DFT results

* hexagonal francium zinc arsenide FrZnAs (P-6m2, hexagonal), (11-20) surface plane, 10.6 Å film: PET-MAD-S 1.6 (machine-learned potential) specific surface energy 0.3 J m-2